Calculated properties

formula; space group; system; functional; remark; result
the reaction CH2CH* → CH2* + CH* on Ir(100); -; -; harmonic transition-state theory on r²SCAN+rVV10//rev-vdW-DF2; the same calculation in rev-vdW-DF2 missed its lab check on barriers; "log₁₀ of the forward rate constant k_f (s⁻¹) at 200 °C 3.6; log₁₀ of the forward rate constant k_f (s⁻¹) at 300 °C 5.3; log₁₀ of the forward rate constant k_f (s⁻¹) at 400 °C 6.4; 300 °C reverse rate constant per site at unit coverages, log10(k/s⁻¹) 0.9"
Si3N4 with an overlayer of SiO2; -; "N atom (bonded to 1 H at 1.02 Å and 2 Si at 1.70 to 1.72 Å; 0.5 Å from the defect's centre; 6.6 Å into the amorphous Si3N4 from the interface) at an N dangling bond (backed by two Si) with added H (charge +1; spin moment 1 μB; 6.4 Å into the amorphous Si3N4 from the interface) in a stack"; HSE06; one small model of the interface; q_IAO(N) in the ground state -0.90 e
SiHCl3 on non-crystalline Al2O3 with 7.2 F per nm²; -; coverage 0.90 per nm², intact; rev-vdW-DF2//r²SCAN+rVV10; "not checked against measurements; one small patch, and a learned potential made the glass; the surface is metastable, as it has a lower form; at best metastable, as a reacted form is lower in r2SCAN+rVV10"; electronic adsorption energy ΔE_ads, exothermic negative -0.61 eV
pristine (110) face of NiAl; -; ordered monolayer of the amine C8H19N (R-NH2 → RNH2*, R = octyl), 3.46 molecules per nm², 2 per cell; optB88-vdW on rev-vdW-DF2 geometries; not checked against measurements; grafting energy per molecule from the vapour onto the ungrafted surface (favourable when negative) -1.66 eV
F diffusing outward at the Ru/Si-terminated (110) surface of RuSi in the CsCl structure; -; 1.4 F atoms/nm², from its most stable site 2.15 to 4.3 Å deep to that up to 2.15 Å deep; r²SCAN+rVV10 + harmonic transition-state theory on rescaled rev-vdW-DF2 geometries and vibrations; "not checked against measurements; the shallow and deep sites lie at nearly one depth; rough, as the saddle is mainly a motion of other atoms"; "log₁₀[k(200 °C)/s⁻¹] 11.6; log₁₀[k(300 °C)/s⁻¹] 11.9; log₁₀[k(400 °C)/s⁻¹] 12.0"
hexagonal lanthanum oxide; P-3m1; nitrogen replacing oxygen (NO), net spin 1 μB at charge +6 and 0 μB at charge +5, in a metastable form at charge +5; HISS; "it has rearranged away from the named sites; one charge is never the lowest (negative U); an unsure charge correction; such values missed their lab check"; emission linewidth at 0 K for electron capture by the +6 charge state 0.62 eV
amorphous In-Ga-Zn-O (In:Ga:Zn = 1:3:2); -; "Ga atom (neighbours O at 1.91, 1.91, 1.99, 2.06 and 2.12 Å; H at 1.88 Å; nearest metal Zn at 2.86 Å; 1.88 Å from the defect) at interstitial H (charge -1; as H on metal; nearest metals In at 1.9 Å, Ga at 1.9 Å, Zn at 2.0 Å, Ga at 3.1 Å and Ga at 3.3 Å)"; HSE06 on r²SCAN geometries; "such values missed their lab check; a learned potential made the glass; usually not the lowest form at this charge; the sign means little, as η is near 1"; "⁷¹Ga quadrupole coupling constant (C_Q) -16.2 MHz; electric field gradient asymmetry parameter 1"
alpha-bismuth selenide; -; lanthanum replacing bismuth (LaBi), with the pure elements as reservoirs; rev-vdW-DF2 with HSE06 band edges; not checked against measurements; "midgap formation energy -3.73 eV; most stable charge state with the Fermi level at midgap 0.00 e"
bare nickel (111) facet; -; etch step CCl4(g) → CCl3 (on 3 Ni) + Cl (on 3 Ni), where the CCl3 is held only through its Cl, with no bond from its C to the surface (CCl4 breaking its C-Cl bond), 0.83 nm² cell; RPBE//r²SCAN+rVV10; "not checked against measurements; a far lower form of the product probably exists"; reaction energy ΔE_r from the isolated reactants to the product -0.20 eV
IGZO; P2/m; hafnium-tungsten pair (HfIn–WIn), with its cations ordered, on the In site with 6 O neighbours at a mean 2.19 Å and the In site with 6 O neighbours at a mean 2.19 Å, net spin 1 μB at charge +3 and 2 μB at charge +2, in a metastable form at charge +2; DD-r²SCAN; "the pair isn't bound at some charges; such values missed their lab check"; "vertical emission energy for radiative electron capture at charge state +3 0.06 eV; E_abs for electron photoemission to the conduction band from q = +2 (vertical) 2.17 eV; E_em^vert (h⁺ capture, initial q = +2) 1.91 eV; vertical photoionization energy for hole emission from charge state +3 4.02 eV"
H-terminated Si0.5Ge0.5(100)-(2×1) (one H per dimer atom) after addition of 3.3 HF per nm²; -; recoil ejection of F from the surface, kick along the outward normal to the F atom, which has 1 F-Si bond to the surface and is outermost, 1.22 nm² cell at 0 K; PBEsol on r²SCAN geometries; not checked against measurements; frozen-geometry removal energy E_rem of neutral F 7.00 eV
saturated AlN(10-10) with one Al–OH bond per topmost Al and one N–H bond per topmost N; -; "band of the antisymmetric Mo-O stretch of O bonded to Mo (mixed with the bend of NH bonded to three Al; one mode per cell) at the reacting site after the step O-H* + MoO2Cl2 → O-MoO2Cl* + HCl, 0.9 nm² cell"; rev-vdW-DF2; the product may have lower forms; band position (harmonic approximation) 943 cm^-1
thermal ALD of Cu on Cu(111) from Cu(hfac)(cod), then CH3CH2I, then H2; -; doses: 10 Pa for 2 s then 100 Pa for 10 s then 100 Pa for 10 s, with 5 s purges, cod: 1,5-cyclooctadiene, hfac: hexafluoroacetylacetonate; a mean-field microkinetic model on optB88-vdW//rev-vdW-DF2 (worse than guessing on published processes); "this model missed its lab check; the precursor already loosens a ligand as it lands; the model has no sink for the precursor's carbon, so any that stays limits growth; the window has gaps"; minimum ALD-window substrate temperature (50–400 °C scanned) 100 °C
BN; F-43m; vacancy of B, net spin 2 μB at charge +1 and 3 μB at charge 0, in a metastable form at charge +1; DD-r²SCAN + one-dimensional multiphonon theory with HSE06 coupling; "may be a broken-symmetry spin state; such values missed their lab check badly, and real capture can be far faster"; direct non-radiative multiphonon capture cross-section for holes at room temperature, defect initially in charge state 0 1.5e-15 cm²
amorphous In-Ga-Zn-O (In:Ga:Zn = 1:2:1); -; "O atom (bonded to 3 In and 1 Ga; 2.51 Å from the defect) at an O vacancy with one H 2.3 Å away (charge -1; as H on metal; the missing O was bonded to 1 In, 2 Ga and 1 Zn; the metals nearest to the vacant site are Ga at 1.6 Å, In at 1.7 Å, Ga at 2.5 Å, Zn at 2.6 Å and In at 3.7 Å)"; HSE06 on r²SCAN geometries; "such values missed their lab check; a learned potential made the glass; metals trap two of the electrons, and in HSE06 such forms are almost never as stable as charge +1"; ¹⁷O C_Q 3.24 MHz
β-Si3N4; P63/m; C on Si's site next to Hf on Si's site, charge -1, spin 1/2, about Cs symmetry, nucleus: C with 3 N at 1.38 to 1.46 Å, part of the defect and with the most spin; HSE06; -; "carbon-13 contact hyperfine coupling 141 MHz; anisotropic ¹³C HFC A_aniso (A∥ = A_iso + 2A_aniso) 74.2 MHz; site spin magnetisation (Voronoi-cell integration) 0.626 electrons; spin-up minus spin-down s occupation in the atom's PAW sphere 0.033 electrons; spin-up minus spin-down p occupation in the atom's PAW sphere 0.383 electrons"
monoclinic hafnium oxide; P21/c; tungsten-zirconium pair (WHf–ZrHf), charge 0, spin 1, about C1 symmetry, nucleus: Hf with 7 O at 2.04 to 2.25 Å, 3.42 Å from the atom with the most spin; HSE06; "hardly checked against measurements for such a metal; the isotropic part lacks core polarization"; "Hf-177 isotropic HFCC 8.45 MHz; axial part (A∥ − A_iso)/2 of the ¹⁷⁷Hf hyperfine tensor 0.28 MHz"
H diffusion along the coincident-site Ir(111)/TaN(0001) heterointerface (Ta-terminated, WC-type TaN); -; matched at 16:13 surface cells, rotated by 13.9°, TaN strained by 2.7% and 2.7%; r2SCAN; "this method missed its lab check; an idealized interface"; "hydrogen interstitial migration energy in the [-101] direction 1.25 eV; hydrogen interstitial migration energy in the [1-21] direction 1.25 eV"
amorphous In-Zn oxide (In:Zn = 1:5); -; "O atom (of a hydroxyl; neighbours Zn at 2.03 Å (which has 4 O), In at 2.24 Å (6 O), In at 2.26 Å (5 O); H at 1.011 Å; 1.01 Å from the defect) at interstitial H (charge +1; as a hydroxyl; nearest metals Zn at 2.3 Å, Zn at 2.4 Å, In at 2.5 Å, In at 2.7 Å and Zn at 2.9 Å)"; r²SCAN with half a core hole; "such values missed their lab check; a learned potential made the glass"; "chemical shift of the O K absorption edge onset vs. the same atom with the defect absent 1.66 eV; O K-edge absorption centroid shift relative to the same atom without the defect 1.73 eV"
gas-phase ligand exchange SiH2Cl2 + SiH4 → 2 SiH3Cl; -; -; ωB97X-D3(BJ); -; "entropy of activation at 298 K with respect to the free reactants (singlet channel, 1 bar standard state) -130.1 J/(mol K); ZPVE term in the enthalpy barrier for the singlet channel with respect to infinitely separated reactants 7.2 kJ mol⁻¹"
hafnium silicate; I41/amd; lanthanum-phosphorus pair (LaHf–PSi), charge +1, spin 1/2, about C2v symmetry, nucleus: La with 8 O at 2.29 to 2.49 Å, part of the defect, 2.43 Å from the atom with the most spin; HSE06; the isotropic part lacks core polarization; "¹³⁹La Fermi contact hyperfine coupling -73.2 MHz; axial component T of the ¹³⁹La A-tensor (A∥ = a_iso + 2T) 104 MHz"
polar orthorhombic (Pca21) ZrO2 with N on 3.12% of the anion sites and Cl on 3.12% of the anion sites; -; stress-free, Zr32O60N2Cl2 cell, single domain, axis 1 the long one and 3 along the polarization as counted from fluorite; r2SCAN; not checked against measurements; "elastic stiffness coefficient c11 (Voigt notation) 337 GPa; elastic stiffness coefficient c22 (Voigt notation) 360 GPa; elastic stiffness coefficient c33 (Voigt notation) 362 GPa; elastic stiffness coefficient c23 (Voigt notation) 119 GPa; elastic stiffness coefficient c13 (Voigt notation) 91 GPa; elastic stiffness coefficient c12 (Voigt notation) 127 GPa"
near-interface V_O, monoclinic ZrO2(001) on amorphous SiO2; -; 0.6 Å into the amorphous SiO2 from interface 2, at a site bonded to 1 Si + 1 Zr; HSE06; "one site in one model; a metastable level; this method missed its lab check; includes rebonding"; "ε_vert(+1→0) − E_VBM(monoclinic ZrO2) 5.00 eV; ionic relaxation energy in charge state 0 after a vertical transition from charge state +1 1.78 eV; ε_vert(0→+1) − E_VBM(monoclinic ZrO2) 1.44 eV; ionic relaxation energy in charge state +1 after a vertical transition from charge state 0 1.78 eV; configuration coordinate displacement ΔQ for the +1/0 transition 5.4 amu^½ Å"
unpassivated Cu2O(111) surface; -; ligand transfer O* + SOCl2 → O-SOCl* + Cl*, which hands Cl to a top Cu atom (originally bonded to 1 O), 1.24 nm² cell; RPBE//r²SCAN+rVV10; "not checked against measurements; includes a rearrangement of the surface"; reaction energy ΔE_r from the isolated reactants to the product -1.46 eV
atomic H adsorbed on Rh(111) precovered with 1.9 hfac per nm²; -; 1.57 nm² cell, hfac: hexafluoroacetylacetonate; r²SCAN+rVV10//rev-vdW-DF2; "the same calculation in rev-vdW-DF2 missed its lab check on clean surfaces; the slab's lower magnetic state isn't used; the clean surface's cell may differ in width"; coverage-induced change in adsorption energy from the clean surface (positive if weaker) 0.08 eV
SiH3SiH2SiH2 adsorbed on Si-terminated tetragonal MoSi2(112) precovered with 4.0 N(CH3)2 per nm²; -; 1.24 nm² cell; optB88-vdW//rev-vdW-DF2; the same calculation in rev-vdW-DF2 missed its lab check on clean surfaces; "E_f (vs. SiH4(g), H2(g)) -0.48 eV; coverage-induced change in adsorption energy from the clean surface (positive if weaker) 0.58 eV"
Sc,V co-doped antipolar orthorhombic Pbca HfO2 with 6.25% Sc and 6.25% V on the cation sites; -; stress-free, one quasi-random Hf28Sc2V2O64 cell; r²SCAN+rVV10; -; cell volume normalized per cation site 32.41 Å^3
reactant complex of the gas-phase silylation Hf(N(CH3)2)4 + SiH2Cl2 → Hf(N(CH3)2)3(SiHCl2) + HN(CH3)2; -; singlet; PBE0-D3(BJ)//ωB97X-D3(BJ); not checked against measurements; 298 K enthalpy referenced to the isolated reactants -55.5 kJ mol⁻¹
saddle point for the gas-phase SnCl2 + HI → SnClI + HCl protonolysis reaction; -; singlet path; ωB97X-D3(BJ); -; "imaginary frequency magnitude 411 cm^-1; sum of Hirshfeld atomic charges Σq over the fragment from reactant 1 -0.06 e"
gaseous VO2Cl; -; name: chlorodioxovanadium; binary-encounter-Bethe (BEB) theory on G0W0 levels//ωB97X-D3(BJ); not checked against measurements; "electron collisional ionisation rate coefficient in a Maxwellian plasma with kT_e = 2 eV 1.1e-16 m³/s; electron collisional ionisation rate coefficient in a Maxwellian plasma with kT_e = 3 eV 1.2e-15 m³/s; electron collisional ionisation rate coefficient in a Maxwellian plasma with kT_e = 5 eV 9.9e-15 m³/s; electron collisional ionisation rate coefficient in a Maxwellian plasma with kT_e = 10 eV 5.8e-14 m³/s"
gallium arsenide; -; gallium-hydrogen pair (Ga_As–H_i), charge 0, spin 1/2, about Cs symmetry, nucleus: Ga with 4 As at 2.45 to 2.46 Å, 6.08 Å from the atom with the most spin; DD-PBE0 on HSE06 geometries; the isotropic part lacks core polarization; "isotropic hf interaction constant a of ⁶⁹Ga 31.9 MHz; axial hyperfine coupling constant b of ⁶⁹Ga (with A∥ = a + 2b) 7.16 MHz"
F-on-S substitutional defect in suspended monolayer 2H-MoS2 subjected to 2% equibiaxial tension; -; -; rev-vdW-DF2; such values missed their lab check; "transition level ε(1+/0) measured from the VBM 0.68 eV; transition level ε(1+/0) measured down from the CBM 0.63 eV; CTL (+1/0) w.r.t. vacuum -5.38 eV"